DFT results

With PBEsol, we obtain for C substituting for N (next to 3 Hf and 3 Zr) in Hf3Zr5N8 (R-3m) (1 in 16) a substitution energy of 1.55 eV.

Calculations on Ge substituting for Si in Ti4Si2CN (P-3m1) (1 in 8) with LDA (remark: doubtful: it includes the strain energy of another functional's geometry) yield a substitution energy of 0.03 eV.

With rSCAN, we obtain for an antimony-on-boron substitution in Mg3BN3 (P4/mmm) (1-in-8 replacement) (remark: doubtful: it includes the strain energy of another functional's geometry) a substitution energy of 6.36 eV.

Calculations on an osmium-on-iron substitution (site 1 of 3) in Fe4OF7 (Imm2) (1-in-12 replacement) with TM (remark: doubtful: it includes the strain energy of another functional's geometry) yield a substitution energy of 4.57 eV.

With r2SCAN+rVV10, we obtain for a phosphorus-on-sulfur substitution (site 1 of 3) in SnHfS3Te (P3m1) (1-in-12 replacement) a substitution energy of 2.42 eV.

Calculations on an arsenic-on-silicon substitution in Pt3Si (C2/m) (1-in-8 replacement) with r2SCAN+SOC (remark: doubtful: it includes the strain energy of another functional's geometry) yield a substitution energy of 1.82 eV.

With r2SCAN+rVV10, we obtain for a phosphorus-on-tellurium substitution (site 3 of 4) in GeBi4Te7 (P-3m1) (1-in-21 replacement) a substitution energy of 1.42 eV.

With vdW-DF-cx, we obtain for a strontium-on-yttrium substitution in Ir4YCa (F-43m) (1-in-4 replacement) (remark: doubtful: it includes the strain energy of another functional's geometry) a substitution energy of 1.64 eV.